- amorphous HfO₂ bearing 6.7 OH groups per square nanometer, C atom (in C2F3O2; bonded to 2 O and C) of reacted CF3COOH (split into C2F3O2 (on Hf) and H (on O)), coverage 0.84 × 10¹⁴ cm⁻²: PBEsol ΔSCF on r²SCAN+rVV10 geometries (remark: its lab check passed, but had no case like this; one small patch, and a learned potential made the glass; other products may be lower; less sure, as electrons probably drifted into a level that the hole pulls down) carbon 1s ionisation energy referred to the adsorbate-free surface's vacuum level after calibration against a single measured line 293.34 eV
- α-cristobalite SiO2(101) with 4.9 single silanols per nm², O atom (in C4H11O3Si; bonded to C and Si; accepting an H bond from O) of the adsorbed product of the step O-Si(OEt)3* + H2O → O-Si(OH)(OEt)2* + EtOH (earlier: Si(OEt)4 binds at O-H and loses OEt as EtOH), coverage 0.61 per nm²: PBEsol ΔSCF on r²SCAN+rVV10 geometries (remark: not checked against measurements; the product may have lower forms) O 1s core-electron binding energy shift (ΔCEBE) relative to O bonded to C and Si in the free TEOS molecule 0.62 eV
- the CsCl-type RuAl(110) / 3 atomic planes of Ta-terminated rock-salt TaN(111) / CsCl-type RuAl(110) junction, listed from the bottom up, matched at 8:12:8 surface cells, strained by up to 3%, each crystal's close-packed rows turned from the last one's by 7° then 7°: PBEsol + Landauer transport (remark: the same calculation in r2SCAN missed its lab check on sharp joins of pure metals; an idealized interface) specific resistance 2.59 fΩ m², ⟨R⟩, average electron reflection probability 77.9 %, Landauer G/A 0.3012 ×10¹⁵ S/m²
- InF₃ (01-12), reaction In* + 3 F* + 3 HCOOH(g) → In vacancy + In(HCOO)3(g) + 3 HF(g) at a top In atom (originally bonded to 6 F), periodic surface cell, 1.17 nm² in area: HSE06-D3(BJ)//r²SCAN+rVV10 (remark: r2SCAN+rVV10 missed its lab check on which materials etch) total reaction energy per atom removed 3.48 eV
- gaseous SiCl(NCO), name: chloro(isocyanato)silicon: ωB97M-V without VV10//ωB97X-D3(BJ) (remark: not checked against measurements) orientationally averaged static electronic polarizability 9.93 Å3
- SiClF adsorbed on Ni/Si-terminated NiSi(010) (axes b < a < c): optB88-vdW//rev-vdW-DF2 (remark: the same calculation in rev-vdW-DF2 missed its lab check) ΔEf [HF(g)/SiH₄(g)/HCl(g)/H₂(g) reference] -3.16 eV
- CH3N(CH2)CH3 adsorbed on Al-terminated Al3Ta(110): optB88-vdW//rev-vdW-DF2 (remark: the same calculation in rev-vdW-DF2 missed its lab check) formation energy taking CH₄(g), NH₃(g) and H₂(g) as reference states 1.71 eV
- reactant complex of the gas-phase reaction Hf(CH3O)(MeCp)2(CH3) + SiH3NHSiH3 → Hf(N(SiH3)2)(CH3O)(MeCp)(CH3) + MeCpH, singlet; second reactant: a molecular model of an imide bridge; surface modeled: silicon nitride; MeCpH: 1-methylcyclopentadiene: PBE0-D3(BJ)//ωB97X-D3(BJ) (remark: not checked against measurements) H − H(separated reactants) at 298 K -33.5 kJ mol⁻¹